Simulation summary

Compound; System; Method; Remark; Defect segregation energy, E_seg, from the NiAl bulk to the boundary (negative for attraction) [eV]
diffusion of the interstitial H along the coincidence interface of NiAl(110) with N-terminated wurtzite AlN(000-1); matched at 8:11 surface cells, rotated by 12.4°, AlN strained by 3.7% and -2.7%; PBEsol; "the same calculation in r2SCAN missed its lab check; an idealized interface"; -0.81
boundary diffusion of the substitutional-Ru/Ni-site-vacancy pair along the Σ3 (112) symmetric tilt boundary with [1-10] tilt axis in CsCl-type NiAl; -; r2SCAN; "not checked against measurements; may depend on the cell's width"; -0.01